Compound & Space group & Theory & Result & expt. \\
\hline
RbNdSiSe4 & P21/m & r2SCAN+rVV10 & formation enthalpy -1.5 eV/atom & - \\
calcium titanium oxide (CaTiO$_3$) & Imma, No. 74 & DFT-r2SCAN & formation enthalpy -3.4 eV/atom & CaTiO3 (perovskite, Pnma): formation enthalpy = -1658.5 kJ/mol, or -3.4379 eV/atom (298 K) \\
silver fluoride (Ag$_2$F$_5$) & P$\bar{1}$, No. 2 & DFT-r2SCAN & dE_g/dP -17.8 meV/GPa; calculated dE_g/d ln V 0.43 eV; calculated direct-gap volume deformation potential a$_V$ -0.03 eV; slope of ln(magnetic moment) vs. ln(volume) -1.10; inverse volume compressibility 24.1 GPa & - \\
V9O17 & P-1 & r2SCAN+U shifted to the HSE06 gap & RI (long-wavelength limit) 3.18; ε$_{inf}$ 10.1; RI at 589 nm 2.55; long-wavelength birefringence 0.424; birefringence at a wavelength of 589 nm 0.793; photon energy at which the direct absorption coefficient reaches 1 μm⁻¹ 1.07 eV & - \\
NbOIBrCl & C2 & r2SCAN+rVV10 & CBM effective mass 6.90 m0 & - \\
MgHf4InN2 & P-6m2 & DFT-r2SCAN & interband contribution to ε$_2$ at 3 eV 11; interband contribution to ε$_2$ at 5 eV 6.4 & - \\
Ca-Au-Ga compound CaAu$_6$Ga & P4/mmm, No. 123 & DFT-r2SCAN & average volume per atom 20 Å³/atom & - \\
V$_3$GeC & Cmcm, No. 63 & DFT-r2SCAN & number of 2p electrons per carbon atom in filled states 3.3; band center ε_2p − E$_F$ of occupied C states -4.59 eV & - \\
thallium magnesium chloride (Tl$_3$Mg$_2$Cl$_7$) & Cmmm, No. 65 & r2SCAN+rVV10 & number of 6s electrons per thallium atom in filled states 1.9; normalized first moment of the occupied Tl 6s projected density of states about the VBM -2.97 eV; number of 6p electrons per thallium atom in filled states 0.7; number of 3p electrons per chlorine atom in filled states 5.6; normalized first moment of the occupied Cl 3p projected density of states about the VBM -1.69 eV & - \\
CaMg6NiO8 & P4/mmm & r2SCAN+U & average volume per atom 10 Å³/atom & - \\
In5Al & I4/mcm & DFT-r2SCAN & interband contribution to ε$_2$ at 3 eV 5.7; interband contribution to ε$_2$ at 5 eV 1.2 & - \\
lanthanum bismuth bromide (La$_5$Bi$_3$Br) & P6$_3$/mcm, No. 193 & r2SCAN+rVV10 & La 5d partial density of states at the Fermi level per eV per La atom 0.77; La 4f partial density of states at the Fermi level per eV per La atom 0.084; Bi 6s partial density of states at the Fermi level per eV per Bi atom 0.005; Bi 6p partial density of states at the Fermi level per eV per Bi atom 0.079; Br 4p partial density of states at the Fermi level per eV per Br atom 0.020 & - \\
Ba2Ag4InGa3 & P-4m2 & DFT-r2SCAN & Drude plasma frequency 4.21 eV; v$_F$,rms 5.10 ×10⁵ m/s; figure of merit ρ$_{0λ}$ 16.0 ×10⁻¹⁶ Ω m²; lowest Drude plasma frequency 3.09 eV; maximum plasma frequency 4.66 eV; product of resistivity and electron mean free path along the most favourable axis 12.7 ×10⁻¹⁶ Ω m² & - \\
HgCd5O6 & C2/m & HSE06 with spin–orbit coupling & m$_e$* (lightest direction) 0.15 m0; maximum electron effective mass m*$_e$,max over all directions 0.16 m0; electron DOS effective mass 0.15 m0; CB effective density of states at 300 K 1.5e+18 cm⁻³; hole effective mass 1.2 m0; effective mass of holes m$_h$ along the lowest-mass direction 0.62 m0 & - \\
magnesium manganese oxide (Mg$_3$Mn$_4$O$_7$) & Immm, No. 71 & r2SCAN+U & formation enthalpy -2.4 eV/atom & - \\
lithium silver neptunium chloride (Li$_2$AgNpCl$_8$) & P$\bar{1}$, No. 2 & r2SCAN+U & d$_{NN}$(Li–Cl) 2.36 angstrom; d$_{NN}$(Ag–Cl) 2.44 angstrom; d$_{NN}$(Np–Cl) 2.58 angstrom & - \\